Calculated properties

An O atom (of a hydroxyl; neighbours In at 2.16 Å (which has 5 O), In at 2.36 Å (6 O); H at 0.976 Å; 0.98 Å from the defect) at interstitial H (charge +1; as a hydroxyl; nearest metals In at 2.6 Å, In at 2.6 Å, In at 3.0 Å, In at 3.4 Å and In at 3.4 Å) in a-In-Ga-O (cation ratio In:Ga = 1:1) was studied in r2SCAN ΔSCF (remark: a learned potential made the glass; without the cell's charged background, about 0.2 eV higher per unit of positive charge), where its O 1s XPS binding energy shift vs. the mean over O atoms in the defect-free film equals 1.18 eV. A sodium–sodium defect pair (Na_Ca–Na_Ca) in CaF₂ (calcium difluoride) (Fm3̄m, no. 225) (in its lowest form at each charge) was studied in DD-r2SCAN (remark: not checked against measurements), where its relaxation volume in charge state -1 with the Fermi level at the valence band maximum equals 3.0 Å3 and its relaxation volume at charge -1, Fermi level at the bottom of the conduction band equals -8.3 Å3. the aqueous CH3C(O)OOH oxidation of Si-C in Si(OSiH₃)(OH)₂-CH₃, a cluster model for low-k organosilicate glass (3 further explicit waters, etchant at 1 mol/L, multistep oxidation) was studied in LC-ωPBE-D3(BJ)/SMD//B3LYP-D4 (remark: this method missed its lab check; B3LYP-D4 and ωB97M-V disagree, so the saddle may be misplaced), where its ΔG‡(25 °C, largest rise from reactants or any earlier minimum) equals 183.9 kJ/mol and its lg(k/s⁻¹) per bond from Eyring theory at 25 °C and c(etchant) = 1 mol/L equals -19.4. A gallium–lithium defect pair (Ga_Zn–Li_Zn) in InGaZnO₄ (indium gallium zinc oxide) (P2/m, no. 10) (Ga and Zn ordered in rows, charge +1, spin 1/2, about C1 symmetry, nucleus: Ga with 4 O at 1.83 to 1.88 Å, 2.65 Å from the atom with the most spin) was studied in r2SCAN on HSE06 geometries (remark: the isotropic part lacks core polarization; in a test radical the isotropic part was over 25% off the all-electron value), where its gallium-69 contact hyperfine constant equals -36.8 MHz and its dipolar hyperfine coupling T(⁶⁹Ga) (A∥ = A_iso + 2T) equals -0.54 MHz. the wet-etch step in which aqueous F⁻ breaks the Ge-Si bond of the SiGe cluster model GeH₂F-SiH₃ (3 further explicit waters, etchant at 1 mol/L, direct path with no adduct) was studied in ωB97M-V/C-PCM//B3LYP-D4 (remark: this method missed its lab check; ωB97M-V's barriers for Ge and SiGe are far above those from measured etch rates), where its ΔG‡(25 °C, largest rise from reactants or any earlier minimum) equals 134.1 kJ/mol and its lg(k/s⁻¹) per bond from Eyring theory at 25 °C and c(etchant) = 1 mol/L equals -10.7. Within r2SCAN+rVV10 with HSE06 band edges, Ge on Te's site in BiSbTe3 (P2/m) (an ordered alloy, on the 2n site with 1 Sb + 2 Bi neighbours at a mean 3.04 Å, in the growth that favours it most, with chemical potentials relative to the elements of 0 eV for Ge and -0.22 eV for Te) (remark: an unsure finite-size correction; not checked against measurements) is found to have a ΔE_f(q = 0) with the Fermi energy at the VBM of 1.64 eV, a ΔE_f(q = -2) with the Fermi energy at the VBM of 1.82 eV and a defect formation energy at mid-gap of 1.21 eV. Within PBEsol ΔSCF on r2SCAN+rVV10 geometries, a C atom (in C2H3O2; bonded to 3 H and C) of reacted acetic acid (split into C2H3O2 (on In) and H (on O)) on bixbyite-phase In₂O₃(111) after hydroxylation, with 3.4 OH/nm² in bridging positions (coverage 0.56 per nm²) (remark: not checked against measurements; other products may be lower) is found to have a C 1s XPS chemical shift referenced to the C atom bonded to C and 3 H in the free AcOH molecule of -1.60 eV. Within PW6B95-D3(BJ)//ωB97X-D3(BJ), the gas-phase proton-transfer reaction TaCl₂F₃ + HCl → TaCl₃F₂ + HF (remark: the same calculation in ωB97M-V missed its lab check on activation energies; the saddle lies below the separated products) is found to have an enthalpy of the singlet transition state relative to the separated reactants at 298 K of 19.9 kJ/mol. ruthenium interstitial in amorphous Zn₂SiO₄ (Fermi level at mid-gap) was studied in DD-PBE0 on r2SCAN geometries (remark: not checked against measurements; a learned potential made the glass), where its lowest-energy charge state equals 2 e. the gas-phase protolysis TaF5 + CH3C(O)OH → Ta(CH3C(O)O)F4 + HF was studied in CCSD(T)//ωB97X-D3(BJ) (remark: the same calculation in ωB97M-V missed its lab check on activation energies; the saddle lies below the separated products; its basis overbinds saddles with such heavy atoms, so the barrier is probably too low), where its enthalpy of the singlet transition state relative to the separated reactants at 298 K equals -27.2 kJ/mol. Within r2SCAN, a zirconium–oxygen defect pair (Zr_Ga–Oᵢ) in beta-gallium sesquioxide (C2/m, no. 12) (charge +1, on the Ga site with 6 O at 1.94 to 2.07 Å and the O site with 3 Ga at 1.84 to 1.94 Å) is found to have a Bader atomic charge at a single O site (distance to defect centre: 1.1 Å) of -0.66 e, a Bader atomic charge at a single O site (distance to defect centre: 1.5 Å) of -0.79 e, an average Bader charge of 2 O atoms 2.2 Å from the defect center of -1.31 e, a Bader atomic charge at a single O site (distance to defect centre: 2.6 Å) of -1.33 e, a Bader atomic charge at a single Ga site (distance to defect centre: 2.6 Å) of 1.96 e and a Bader atomic charge at a single O site (distance to defect centre: 2.7 Å) of -1.31 e. Within B2GP-PLYP-D3(BJ)//ωB97X-D3(BJ), gaseous AsMe2(OSiMe3) (name: dimethyl(trimethylsiloxy)arsine) (remark: not checked against measurements) is found to have a vertical ionization energy of 8.61 eV and an IE_ad of 7.92 eV. Within r2SCAN, an O atom (bonded to 4 In at 2.18 to 2.26 Å) in amorphous In-Ga-Zn oxide (In:Ga:Zn = 3:1:1) (defect-free, quenched sample 7) (remark: such values missed their lab check; a learned potential made the glass; the sign means little, as η is near 1) is found to have a C_Q(¹⁷O) of 2.05 MHz and a η_Q of 0.95. Within RPBE//r2SCAN+rVV10, the etch step (*Ge)GeCl3 + HF(g) + H2O(g) → *GeH + GeCl3F(g) + H2O(g) (HF breaking the last Ge-Ge back bond, with H2O as the proton's relay) on H-Ge(111) surface with each top Ge atom singly terminated (1.25 nm² cell) (remark: not checked against measurements) is found to have a ΔE_ads of the co-adsorbed reactant pair (negative if favorable) of -0.27 eV, a relative energy of the separated products (separated reactants = 0) of -0.01 eV, a ΔE (separated reactants → adsorbed products) of 0.23 eV and an energy to remove the two co-adsorbed product molecules to the gas phase of -0.24 eV. a shorted capacitor of polar (Pca21) Hf0.5Zr0.5O2 (001) on Ti-ended TiN(111) and under Ta(110) (8 cation planes thick, ordered alloy, rock-salt TiN and bcc Ta strained to fit the film, abrupt single-domain model, polarization counted from cubic fluorite, polarized toward the top interface, planes counted from the interface that the polarization points away from) was studied in r2SCAN+rVV10 (remark: not checked against measurements), where its Fermi-level density of states of cation layer 7 equals 0.013 per eV per cation and its Fermi-level density of states of cation layer 8 equals 0.22 per eV per cation. Co(0001) with adsorbed CH₃N(C)CHCH(O)N(CH₂)CH₃ was studied in rev-vdW-DF2, where its minimum adsorbate–surface C–Co distance equals 1.83 Å, its minimum adsorbate–surface N–Co distance equals 1.97 Å, its minimum adsorbate–surface O–Co distance equals 1.91 Å, its longest C–N bond in the adsorbed species equals 1.55 Å, its adsorbate C–C bond length equals 1.55 Å and its intramolecular C–O bond length of the adsorbed species equals 1.35 Å. Si₃Ge:In (P-4m2, [In] = 1.9×10²⁰ cm⁻³, 0.521% of Si sites) (ordered alloy, periodic array of neutral dopants, site beside 2 Si and 2 Ge, at the undoped r2SCAN lattice, site symmetry mm2, no spin-orbit coupling) was studied in TASK on r2SCAN geometries (remark: not checked against measurements; another form is close in energy, and other methods may prefer it), where its band-unfolding weight on the Fermi surface equals 64 %, its relative In weight in the band's Fermi-surface states equals 5.1 % and its band weight on replaced host atom (undoped, at FS) equals 0.3 %. Within rev-vdW-DF2, CN* → C* + N* on Ir(100) (remark: not checked against measurements) is found to have a reaction energy for separately adsorbed reactants and products of -0.03 eV. Within r2SCAN+rVV10//rev-vdW-DF2, the reaction W((CH3)3CN)2(N(CH3)2)2(g) + NH3(g) → W(s) + 5 HCN(g) + 7 CH4(g) (remark: this method missed its lab check, putting depositions too far uphill) is found to have an electronic energy of reaction of 6.32 eV, a Gibbs free energy change at 200 °C for gaseous reactants and products each at 1 bar of -1.69 eV, a Gibbs free energy change at 300 °C for gaseous reactants and products each at 1 bar of -3.16 eV and a Gibbs free energy change at 400 °C for gaseous reactants and products each at 1 bar of -4.61 eV. Within DD-r2SCAN, Au on Si's site next to Ga on Si's site in diamond cubic Si (Fd-3m) (in its lowest form at each charge) (remark: the spin is unsure) is found to have a minimum principal component of the elastic dipole tensor for q = 0 (positive = expansive) of -2.1 eV, a second-largest principal component of the elastic dipole tensor for charge state 0 (positive if the defect expands the lattice) of 7.2 eV and an elastic dipole tensor, max. principal value (q = 0, > 0 for expansion) of 7.2 eV. Within RPBE//rev-vdW-DF2, the dissociation of adsorbed N₂H₄ into adsorbed NH₂NH and H on CO-precovered Mo(321) (9.0 CO per nm²) (1.11 nm² cell) (remark: the layer has a lower arrangement that the search missed; counts from the reactant's rearranged layer; the search may have missed a lower arrangement of the layer) is found to have a ΔE_a,app (covered − clean), with gas-phase reference states of 0.37 eV. the reaction HCOOH* → CHOH* + O* on Ru(0001) precovered with 5.9 CH3 per nm² (1.02 nm² cell) was studied in r2SCAN+rVV10//rev-vdW-DF2 (remark: the same calculation in rev-vdW-DF2 missed its lab check on clean surfaces' barriers; any barrier to entering the layer is left out), where its transition-state energy relative to the gas-phase reactant equals 0.08 eV. Zn on B's site in BN (F-43m) (net spin 1 μB at charge 0 and 0 μB at charge -1) was studied in HISS (remark: such barriers missed their lab check, and real ones can be far lower), where its hole capture barrier from Marcus theory (initial charge state -1) equals 0.18 eV. Within ωB97M-V/SMD//B3LYP-D4, the second intermediate in the aqueous oxidation of the Al-P bond of AlCl2(H2O)-PH2 (a cluster model of AlP) by H2O2 (3 further explicit waters, etchant at 1 mol/L, multistep oxidation; at this point: with the bond whole and a new group other than water on the metal) is found to have a Wiberg index of the scissile Al–P bond to the leaving group of 0.45, a partial charge on the central Al from IAO population analysis of 1.08 e and a leaving-phosphorus IAO charge of 0.23 e.